cubic indium monophosphide in F$\bar{4}$3m, Cd–Sn defect pair (Cd$_{\mathrm{In}}$–Sn$_{\mathrm{In}}$), in the q = 0 charge state / DFT-r2SCAN (remark: such values missed their lab check, which had only other elements; one k-point can split like atoms by about 0.3 eV) / average initial-state In 3d core-level shift (CLS, binding-energy scale) from pristine bulk for 2 atoms in the shell 5.5 Å from the defect center, lower in value of the shell's 2 environments: -0.13 eV / mean In 3d BE shift vs. defect-free bulk in the initial-state approximation (2 atoms 5.5 Å from the defect centre, higher-valued of 2 groups at this distance): 0.14 eV / initial-state shift in In 3d core-electron binding energy (ΔCEBE) from its perfect-crystal value, for a single atom 6.2 Å from the defect center: -0.12 eV